Calculated properties

Q: What does r2SCAN meta-GGA give for Li on Si's site in 3C-SiC in F-43m?
A: The distance from the Li atom to its nearest neighbour, C (charge -1) is 2.00 Å, the displacement of the Li atom from the lattice site (charge -1) is 0.03 Å, the distance from the Li atom to its nearest neighbour, C (charge -2) is 2.00 Å and the displacement of the Li atom from the lattice site (charge -2) is 0.08 Å.